Calculated properties

the gas-phase reaction ScBr3 + NH3 → ScBr2(NH2) + HBr
functional: ωB97M(2)//PBE0-D3(BJ)
remark: not checked against measurements
enthalpy of reaction at 298 K: 92.8 kJ/mol

gas-phase reaction Ba(OiPr)2 → Ba(OH)(OiPr) + propene
functional: PBE0-D3(BJ)
remark: not checked against measurements
enthalpy of reaction at 298 K: 73.2 kJ/mol
entropy of reaction at 298 K and 1 bar: 178 J/(mol K)

gas-phase reaction SiH3(NMe2) → SiH4 + MeN=CH2
functional: ωB97M-V//PBE0-D3(BJ)
remark: not checked against measurements
enthalpy of reaction at 298 K: 136.7 kJ/mol
ΔG (298 K, 1 bar): 96 kJ/mol
ΔG (500 K, 1 bar): 67 kJ/mol
ΔG (700 K, 1 bar): 40 kJ/mol

bimolecular gas-phase abstraction step CH3 + MoOCl4 → CH3Cl + MoOCl3
functional: PBE0-D3(BJ)//ωB97X-D3(BJ)
remark: the same calculation in ωB97M-V missed its lab check on transition metals' reaction enthalpies
ΔH_rxn at 298 K: -149.3 kJ/mol

gas-phase reaction Al(N(CH3)2)Cl2 → AlHCl2 + CH3NCH2
functional: rev-vdW-DF2//PBE0-D3(BJ)
remark: not checked against measurements
enthalpy of reaction at 298 K: 171.2 kJ/mol

the gas-phase silylation Al(CH3CH(CH3)O)(CH3)2 + Si2H6 → Al(SiH3)(CH3)2 + SiH3OCH(CH3)2
functional: CCSD(T)//ωB97X-D3(BJ)
remark: not checked against measurements
ΔH_rxn at 298 K: 55.1 kJ/mol

reaction of WOCl4 with SiH2Cl2 to form WO(SiHCl2)Cl3 and HCl in the gas phase
functional: ωB97M-V//ωB97X-D3(BJ)
remark: not checked against measurements
ΔH_rxn at 298 K: 57.3 kJ/mol
ΔG_rxn (100 °C, 1 bar): 61.1 kJ/mol
ΔG_rxn (200 °C, 1 bar): 62.7 kJ/mol
ΔG_rxn (300 °C, 1 bar): 64.3 kJ/mol
ΔG_rxn (400 °C, 1 bar): 65.9 kJ/mol

the gas-phase reaction Al(CH3)F2 → AlF2 + CH3
functional: rev-vdW-DF2//PBE0-D3(BJ)
remark: not checked against measurements
enthalpy of reaction at 298 K: 335.4 kJ/mol

ligand-exchange pathway from GaF3 + SiH2Cl2 to GaClF2 + SiH2ClF in the gas phase
functional: ωB97M-V//ωB97X-D3(BJ)
remark: not checked against measurements
ΔH_rxn at 298 K: -79.1 kJ/mol
ΔG_rxn (100 °C, 1 bar): -84.2 kJ/mol
ΔG_rxn (200 °C, 1 bar): -85.5 kJ/mol
ΔG_rxn (300 °C, 1 bar): -86.8 kJ/mol
ΔG_rxn (400 °C, 1 bar): -88.0 kJ/mol

gas-phase reaction Al(CH3O)Cl2 → Al(CH3O)Cl + Cl
functional: rev-vdW-DF2//PBE0-D3(BJ)
remark: not checked against measurements
enthalpy of reaction at 298 K: 467.6 kJ/mol

the gas-phase reaction MoO2Cl2 + SiH4 → MoO2HCl + SiH3Cl
functional: ωB97M-V//PBE0-D3(BJ)
remark: not checked against measurements
enthalpy of reaction at 298 K: 38.8 kJ/mol
ΔG (298 K, 1 bar): 32 kJ/mol
ΔG (500 K, 1 bar): 27 kJ/mol
ΔG (700 K, 1 bar): 22 kJ/mol

gas-phase reaction YBr3 + H2O → YBr2(OH) + HBr
functional: PBE0-D3(BJ)
remark: not checked against measurements
enthalpy of reaction at 298 K: 42.4 kJ/mol
entropy of reaction at 298 K and 1 bar: 11 J/(mol K)

gas-phase reaction HfCp2Cl2 + Si(OH)(NH2)3 → Hf(OSi(NH2)3)CpCl2 + CpH, second reactant: a molecular model of a silanol on nitride; surface modeled: silicon nitride
functional: PW6B95-D3(BJ)//ωB97X-D3(BJ)
remark: not checked against measurements
ΔH_rxn at 298 K: -10.3 kJ/mol

the gas-phase reaction P(OMe)3 → PH(OMe)2 + HCHO
functional: r2SCAN-D4//PBE0-D3(BJ)
remark: not checked against measurements
enthalpy of reaction at 298 K: 165.0 kJ/mol

gas-phase reaction Mo(MeCp)(CO)(NO) + Si(OH)2(OSiH3)2 → MoH(OSi(OH)(OSiH3)2)(MeCp)(CO)(NO), second reactant: a molecular model of a geminal silanol; surface modeled: silica
functional: PBE0-D3(BJ)//ωB97X-D3(BJ)
remark: not checked against measurements
ΔH_rxn at 298 K: -122.2 kJ/mol

gas-phase reaction CF3CHO → CF3CO + H
functional: optB88-vdW//PBE0-D3(BJ)
remark: not checked against measurements
enthalpy of reaction at 298 K: 375.5 kJ/mol